Computed values

crystal	symmetry	functional	result
monoclinic Co5(TeO3)4Br2	No. 15	r²SCAN+U+rVV10	formation energy per atom -1.2 eV/atom
Mg6Ni2Sn	Immm	DFT-r2SCAN	CIELAB lightness 84; CIELAB a* (+ red, − green) 0.00; CIE b* -1; chroma C* 1
tetragonal TiPt9Zn2	No. 123	DFT-r2SCAN	magnitude of the Zn quadrupole coupling constant 1.18 MHz; highest nuclear quadrupole resonance frequency of zinc 0.355 MHz
tetragonal Pd6ZnSi	No. 139	DFT-r2SCAN	real relative permittivity (n² − k²) at 633 nm -7.3; imaginary relative permittivity (2nk) at 633 nm 16
monoclinic Sr2Y4Cu2Fe2O13	No. 15	DFT-HSE06	calculated E_gap 2.9 eV
trigonal LaGaGe	No. 156	DFT-r2SCAN	occupation n_4p per Ga atom 2.0; mean energy of the filled gallium 4p states measured from the Fermi level -3.40 eV; occupation n_4s per Ge atom 1.2; mean energy of the filled germanium 4s states measured from the Fermi level -9.16 eV; occupation n_4p per Ge atom 2.8; mean energy of the filled germanium 4p states measured from the Fermi level -3.21 eV
Ca2Pt4GaAl3	P-4m2	DFT-r2SCAN	average partial charge on calcium by Bader partitioning 1.46 e; average partial charge on platinum by Bader partitioning -2.27 e; average partial charge on gallium by Bader partitioning 0.46 e; average partial charge on aluminum by Bader partitioning 1.90 e
Rb2YbMgBi2	P-4m2	r²SCAN+rVV10	electron density-of-states effective mass 0.50 m_e; effective conduction band density of states (300 K) 8.8e+18 cm^-3; CB1–CB2 separation 0.59 eV; energy spacing of the two uppermost valence bands 0.00 eV